KI₂ (C2/m)
functional: r2SCAN+rVV10
gap slope with pressure: -138 meV/GPa
calculated gap slope with log volume: 1.45 eV
calculated least direct gap slope with log volume: 1.18 eV
hydrostatic bulk modulus: 10.6 GPa

La₄Ni₃Sb₈ (P4̄m2)
functional: r2SCAN+rVV10
electrons per atom (filled shells, La 5d): 2.2
band centre from the Fermi level (filled shells, La 5d): -2.50 eV
electrons per atom (filled shells, La 4f): 0.2
band centre from the Fermi level (filled shells, La 4f): -1.60 eV
electrons per atom (filled shells, Ni 3d): 8.9
band centre from the Fermi level (filled shells, Ni 3d): -1.77 eV